DFT results

MoPd3 [Pmm2]; r2SCAN; volume: 14.9 Å³/atom